DFT results

According to r2SCAN, SnPtMg3 in C2/m has a states at the Fermi level per eV per atom of its element (Pt 5d) of 0.15, a states at the Fermi level per eV per atom of its element (Sn 5s) of 0.066 and a states at the Fermi level per eV per atom of its element (Sn 5p) of 0.62. At the r2SCAN+U level, Cu2NiF6 in C2/m shows an energy of formation of -1.96 eV/atom.